Computed values

At the MACE-MPA-0 (machine-learned potential) level, neutral Ce_Rh (next to 3 Ce and 6 Pb) in CePbRh in P-62m (27-atom supercell, elemental reference states) shows a defect formation enthalpy ΔHf of 1.8 eV.

According to mBEEF, neutral Cu_i in AlAs4In5Sb2 in P1 (24-atom supercell, elemental reference states) (remark: doubtful: it includes the strain energy of another functional's geometry) has a defect formation enthalpy ΔHf of 1.4 eV.